r2SCAN+rVV10 predicts that MgTe (P4/nmm) has a total magnetic moment per atom of 0.00 μ_B/atom.

r2SCAN+rVV10 gives monoclinic Pt2Rb9C4I5 (No. 12) a computed band-gap energy of 1.15 eV.

r2SCAN+U+rVV10 predicts that TiO(SO3) (P21/c) has a cell volume per atom of 12.7 Å3/atom.

DFT (r2SCAN) gives orthorhombic Li2GeS3 (310) (No. 36) a surface energy of 0.41 J m-2.

DFT (r2SCAN) predicts that Ba3SrMg4F16 (Cm) has a modulus of elasticity in shear of 34 GPa and an elastic modulus of 87 GPa.

r2SCAN+U predicts that MnFeGa2Rh4O12 (Pmm2) has a computed band-gap energy of 0.54 eV.

DFT (r2SCAN) gives Ca3MoO5 (P21) a computed band-gap energy of 0.68 eV.

DFT (r2SCAN) gives B2 CuSc (No. 221) a bulk modulus K of 96 GPa.

r2SCAN+U predicts that monoclinic VMnO3 (No. 9) has a cell volume per atom of 10.5 Å3/atom.

hybrid DFT (HSE06) gives orthorhombic SiB2O5 (No. 19) a computed band-gap energy of 8.36 eV.

DFT (r2SCAN) gives monoclinic In3FeCaO4 (No. 12) (remark: the magnetic order is undecided) a total magnetic moment per atom of 0.29 μ_B/atom.

DFT (r2SCAN) gives tetragonal FeScC (No. 131) a ΔHf of -0.25 eV atom⁻¹.

r2SCAN+rVV10 predicts that TiCu4As2P2 (P-3m1) has a cell volume per atom of 15.7 Å3/atom.

DFT (r2SCAN) predicts that rhombohedral CoFe3Hf2 (No. 166) has a maximum atomic magnetic moment μ_max of 2.51 μB, a magnetisation μ0M of 0.96 T, an absolute DOS spin polarization at EF of 21 % and an energetic preference for ferromagnetism over the lowest-lying alternative ordering of 123 meV per magnetic atom.

DFT (HSE06) predicts that monoclinic Cd3Cu2O5 (No. 15) (start: HSE06) has a bandgap of the HSE06 calculation used as input to G0W0 of 1.04 eV.

DFT (PBEsol) predicts that the (10-10) surface of NbFe2AlC2 (P63/mmc) (no spin) has a surface energy of 2.11 J m-2.

DFT (r2SCAN) predicts that rhombohedral RhLaB (No. 160) has a cell volume per atom of 18.1 Å3/atom.

r2SCAN+rVV10 gives monoclinic Si4Se9 (No. 4) a total magnetic moment per atom of 0.00 μ_B/atom.

r2SCAN+D4 predicts that trigonal Sb4As2Te3 (No. 164) has a total magnetic moment per atom of 0.00 μ_B/atom.

DFT (r2SCAN) gives monoclinic NiMgLaN3 (No. 12) a maximum atomic magnetic moment μ_max of 1.10 μB, a magnetisation μ0M of 0.00 T, an absolute DOS spin polarization at EF of 0.00 % and an energetic preference for ferromagnetism over the lowest-lying alternative ordering of -35 meV per magnetic atom.

DFT (r2SCAN) predicts that monoclinic LaGe3N5 (No. 14) has a cell volume per atom of 13.5 Å3/atom.

DFT (r2SCAN) predicts that rhombohedral WTaC2 (No. 166) has a ρ of 15.05 g/cm3, an energy relative to competing phases of 230 meV per atom, an E_coh of 7.99 eV atom⁻¹ and a Fermi-level density of states of 0.37 per eV per atom.

r2SCAN+U+rVV10 predicts that orthorhombic Mg2GeSiO6 (No. 24) (non-spin-polarized) has a ρ of 4.14 g/cm3.

r2SCAN+DMFT at 600 K with a fixed double counting, paramagnetic gives cubic Fe16Ti3Zr4Sc (No. 215) (double counting: fixed, bands: r2scan, kelvin: 600) a band gap of the paramagnetic state from DMFT of 0.0 eV, a maximum persistent local magnetic moment along one axis in the paramagnetic state (DMFT) of 0.59 μB and a largest instantaneous local magnetic moment along one axis from DMFT of 1.87 μB.

DFT (r2SCAN) predicts that orthorhombic TcZn2O4 (No. 20) has a maximum atomic magnetic moment μ_max of 1.39 μB, a magnetisation μ0M of 0.00 T and an energetic preference for ferromagnetism over the lowest-lying alternative ordering of -34 meV per magnetic atom.

PBEsol+DMFT at 600 K with a fixed double counting, paramagnetic predicts that Ca2MnAl3 (R-3m) (double counting: fixed, bands: pbesol, kelvin: 600) has a band gap of the paramagnetic state from DMFT of 0.0 eV, a maximum persistent local magnetic moment along one axis in the paramagnetic state (DMFT) of 3.34 μB and a largest instantaneous local magnetic moment along one axis from DMFT of 3.51 μB.

DFT (r2SCAN) predicts that monoclinic InGeO (No. 15) has a ρ of 5.57 g/cm3, an energy relative to competing phases of 19 meV per atom and an E_coh of 4.05 eV atom⁻¹.

hybrid DFT (HSE06) predicts that orthorhombic BrF (No. 36) has a computed band-gap energy of 2.55 eV.

r2SCAN+rVV10 gives MgNb2RuSe6 (Pmn21) a cell volume per atom of 19.9 Å3/atom.

r2SCAN+U gives triclinic CoCuF3 (No. 2) a cell volume per atom of 11.7 Å3/atom.

r2SCAN+rVV10 gives monoclinic HfPdBi2O6 (No. 14) a ρ of 9.55 g/cm3, an energy relative to competing phases of 12 meV per atom and an E_coh of 5.28 eV atom⁻¹.

DFT (r2SCAN) predicts that rhombohedral FeTbO3 (No. 161) (remark: 4f moments left out) has a total magnetic moment per atom of 0.00 μ_B/atom.